(111)-oriented vacancy-ordered double perovskite Cs2WCl6 surface (space group #225), 12.2 Å film | r²SCAN | theoretical E_gap: 0.00 eV
InAl3P4 (space group I-42m) | HSE06@PBE | theoretical E_gap: 2.37 eV